{"formula": "RbCuAlF6", "sg": "Pnma, #62", "xc": "r2SCAN+U", "abs(C_Q) for Cu [MHz]": 149, "highest Cu NQR frequency [MHz]": 75.1, "V_zz(Al) [×10²¹ V/m²]": 1.57, "(V_xx − V_yy)/V_zz at the Al site": 0.19, "abs(C_Q) for Al [MHz]": 5.58, "highest Al NQR frequency [MHz]": 1.66}
{"formula": "MgTiNi2Bi2", "sg": "I-42d", "xc": "r²SCAN", "abs(C_Q) for Ti [MHz]": 2.22, "highest Ti NQR frequency [MHz]": 0.475, "V_zz(Ni) [×10²¹ V/m²]": 3.38, "(V_xx − V_yy)/V_zz at the Ni site": 0.66, "abs(C_Q) for Ni [MHz]": 13.2, "highest Ni NQR frequency [MHz]": 7.08}
{"formula": "CaMgAg", "sg": "P-62m, #189", "xc": "r²SCAN", "abs(C_Q) for Mg [MHz]": 2.14, "highest Mg NQR frequency [MHz]": 0.587}
{"formula": "HfMn4Al", "sg": "F-43m, #216", "xc": "r²SCAN", "abs(C_Q) for Mn [MHz]": 32.5, "highest Mn NQR frequency [MHz]": 9.17, "V_zz(Al) [×10²¹ V/m²]": -0.29, "(V_xx − V_yy)/V_zz at the Al site": 0.00, "abs(C_Q) for Al [MHz]": 1.03, "highest Al NQR frequency [MHz]": 0.309}
{"formula": "C7H5Cl2O2Re", "sg": "P21/m, #11", "xc": "r2SCAN+rVV10", "abs(C_Q) for O [MHz]": 0.553, "highest O NQR frequency [MHz]": 0.148, "V_zz(Cl) [×10²¹ V/m²]": 21.6, "(V_xx − V_yy)/V_zz at the Cl site": 0.08, "abs(C_Q) for Cl [MHz]": 42.8, "highest Cl NQR frequency [MHz]": 21.4}
{"formula": "YFeCuSi2", "sg": "I-4m2, #119", "xc": "r²SCAN", "abs(C_Q) for Cu [MHz]": 3.24, "highest Cu NQR frequency [MHz]": 1.64, "V_zz(Si) [×10²¹ V/m²]": -2.14, "(V_xx − V_yy)/V_zz at the Si site": 0.87}
{"formula": "CaPdIn6", "sg": "P4/mmm", "xc": "r²SCAN", "abs(C_Q) for Pd [MHz]": 14.6, "highest Pd NQR frequency [MHz]": 4.37}
{"formula": "Ba3MgZn", "sg": "Cmcm, #63", "xc": "r²SCAN", "abs(C_Q) for Zn [MHz]": 2.17, "highest Zn NQR frequency [MHz]": 0.647}
{"formula": "SrAuZn", "sg": "C2/m", "xc": "r²SCAN", "abs(C_Q) for Zn [MHz]": 9.81, "highest Zn NQR frequency [MHz]": 2.93}
{"formula": "Cu2ZnSi", "sg": "R-3m, #166", "xc": "r²SCAN", "abs(C_Q) for Zn [MHz]": 7.68, "highest Zn NQR frequency [MHz]": 2.30, "V_zz(Si) [×10²¹ V/m²]": -3.37, "(V_xx − V_yy)/V_zz at the Si site": 0.00}
{"formula": "La8CoCu2", "sg": "C2/m", "xc": "r²SCAN", "abs(C_Q) for Cu [MHz]": 20.3, "highest Cu NQR frequency [MHz]": 11.1}
{"formula": "AgPbInF6", "sg": "P42nm, #102", "xc": "r²SCAN", "abs(C_Q) for In [MHz]": 65.5, "highest In NQR frequency [MHz]": 10.2}
{"formula": "NbPt8Zn2", "sg": "C2/m, #12", "xc": "r²SCAN", "abs(C_Q) for Zn [MHz]": 6.45, "highest Zn NQR frequency [MHz]": 1.89}
{"formula": "SrCaCuSi3", "sg": "Fmmm, #69", "xc": "r²SCAN", "abs(C_Q) for Ca [MHz]": 0.233, "highest Ca NQR frequency [MHz]": 0.050, "V_zz(Cu) [×10²¹ V/m²]": 5.72, "(V_xx − V_yy)/V_zz at the Cu site": 0.05, "abs(C_Q) for Cu [MHz]": 30.4, "highest Cu NQR frequency [MHz]": 15.2}
{"formula": "ZrGeMoO6", "sg": "P42nm, #102", "xc": "r2SCAN+U", "abs(C_Q) for Ge [MHz]": 8.27, "highest Ge NQR frequency [MHz]": 1.37, "V_zz(Mo) [×10²¹ V/m²]": -17.4, "(V_xx − V_yy)/V_zz at the Mo site": 0.68, "abs(C_Q) for Mo [MHz]": 9.26, "highest Mo NQR frequency [MHz]": 2.58}
{"formula": "Ba3MnNpS6", "sg": "R-3c, #167", "xc": "r2SCAN+rVV10", "abs(C_Q) for Mn [MHz]": 2.34, "highest Mn NQR frequency [MHz]": 0.703, "V_zz(S) [×10²¹ V/m²]": -1.37, "(V_xx − V_yy)/V_zz at the S site": 0.84, "abs(C_Q) for S [MHz]": 2.30, "highest S NQR frequency [MHz]": 1.28}